{"compound": "Cu₃PS₄ (copper thiophosphate)", "space_group": "Pm", "system": "+1.6% biaxial strain in the (001) plane", "method": "r2SCAN meta-GGA", "lattice parameter a [Å]": 6.008, "unit-cell edge length b [Å]": 4.007, "c-axis length [Å]": 5.905, "density [g/cm3]": 4.088, "mean NN distance [Å]": 2.182, "distance from copper to the closest atom in its first coordination shell [Å]": 2.226}